With DFT (PBE), we obtain for CdMnO2 in R-3m (at 15 GPa) a volume of 11 Å³ per atom.